- GaIr4Sc5 in P4/mmm, No. 123, neutral Sc-on-Ir antisite (Sc_{Ir}) (site 1 of 2), 40-atom cell: HISS (remark: doubtful: the moment doesn't fit the electron count, so bands are partly filled on this k-mesh) calculated ε(lowest unoccupied) − ε(highest occupied) 0.000 eV, total magnetization of the cell 1.5 μ_B, highest spin moment of any atom 0.647 μ_B
- cooperite (PtS), substitutional Ag impurity at the Pt site (Ag_{Pt}), 1 in 16: r2SCAN meta-GGA (remark: doubtful: the moment doesn't fit the electron count, so bands are partly filled on this k-mesh) calculated ε(lowest unoccupied) − ε(highest occupied) 0.000 eV
- spinel Ga2O4Zn in Fd-3m, No. 227, substitutional Ni impurity at the Zn site (Ni_{Zn}), 1 in 4: HSE06 hybrid DFT calculated ε(lowest unoccupied) − ε(highest occupied) 3.188 eV, total magnetization of the cell 2 μ_B, highest spin moment of any atom 1.749 μ_B
- 2H-BaNiO3 in P63/mmc, Cu substituting for Ni, 1 in 6: HSE06 hybrid DFT calculated ε(lowest unoccupied) − ε(highest occupied) 1.112 eV, total magnetization of the cell 1 μ_B, highest spin moment of any atom 0.406 μ_B
- Cd2HgSeTe2 in Cm, N substituting for Se, 1 in 6: optPBE-vdW calculated ε(lowest unoccupied) − ε(highest occupied) 0.000 eV
- geikielite (MgO3Ti), substitutional Ir impurity at the Ti site (Ir_{Ti}), 1 in 8: HSE12s calculated ε(lowest unoccupied) − ε(highest occupied) 2.075 eV, total magnetization of the cell 1 μ_B, highest spin moment of any atom 0.764 μ_B
- WSSe in Pnma, neutral W vacancy, 24-atom cell: N12 calculated ε(lowest unoccupied) − ε(highest occupied) 0.039 eV
- Si7Sn in P2/m, No. 10: DFT (PBEsol) calculated ε(lowest unoccupied) − ε(highest occupied) 0.168 eV
- As2Ga6PSb3 in P3m1, No. 156, neutral H interstitial (H_{i}), 36-atom cell: DFT (PBEsol) calculated ε(lowest unoccupied) − ε(highest occupied) 0.000 eV
- Pb2S2SeSn in Pm, No. 6, neutral Pb vacancy (V_{Pb}) (site 3 of 4), 24-atom cell: DFT (PBEsol) calculated ε(lowest unoccupied) − ε(highest occupied) 0.000 eV
- Cs3O4Re in Imm2, No. 44, substitutional As impurity at the O site (As_{O}) (5-fold site), 6.25% As: HSE06 hybrid DFT calculated ε(lowest unoccupied) − ε(highest occupied) 1.349 eV, total magnetization of the cell 1 μ_B
- delafossite AgAlO2 in R-3m, P substituting for O, 1 in 26: HSE06 hybrid DFT calculated ε(lowest unoccupied) − ε(highest occupied) 0.822 eV, total magnetization of the cell 1 μ_B, highest spin moment of any atom 0.325 μ_B
- AlGe9Si2 in P-1, far pair: DFT-LDA calculated ε(lowest unoccupied) − ε(highest occupied) 0.000 eV
- CdCu2S2Se2Sn in Fmm2, No. 42, substitutional Pb impurity at the Sn site (Pb_{Sn}), 1 in 4: HSE06 hybrid DFT calculated ε(lowest unoccupied) − ε(highest occupied) 0.639 eV
- PPdSc in Pnma, No. 62: optB88-vdW calculated ε(lowest unoccupied) − ε(highest occupied) 0.000 eV
- enargite-type Cu3PSe4: rVV10 calculated ε(lowest unoccupied) − ε(highest occupied) 0.000 eV
- K2HfPoO6 in Fm-3m, Zr substituting for Hf, 1 in 4: DD-r2SCANH calculated ε(lowest unoccupied) − ε(highest occupied) 2.845 eV
- rubidium molybdenum sulfide RbMo3S3 in P6_3/m, K-on-Rb substitution, substituted fraction x = 1/4: WC calculated ε(lowest unoccupied) − ε(highest occupied) 0.000 eV
- C12Mg7Na in C2/m, No. 12, close pair: HSE06 hybrid DFT (remark: doubtful) calculated ε(lowest unoccupied) − ε(highest occupied) 0.098 eV
- HfPtGe in Pnma, neutral H interstitial, 24-atom cell: WC calculated ε(lowest unoccupied) − ε(highest occupied) 0.000 eV
- Ge5Si3 in P-4m2, In substituting for Ge (site 3 of 3), 1 in 20: HSE06 hybrid DFT calculated ε(lowest unoccupied) − ε(highest occupied) 0.000 eV
- Al2As5Ga4P in Pm, No. 6, neutral As vacancy (V_{As}) (site 5 of 5), 24-atom cell: WC (remark: doubtful: the moment doesn't fit the electron count, so bands are partly filled on this k-mesh) calculated ε(lowest unoccupied) − ε(highest occupied) 0.000 eV
- SnGe7 in P-4m2: optB88-vdW calculated ε(lowest unoccupied) − ε(highest occupied) 0.000 eV
- Zr2TiVS8 in P-3m1: r2SCANh (remark: doubtful) calculated ε(lowest unoccupied) − ε(highest occupied) 0.189 eV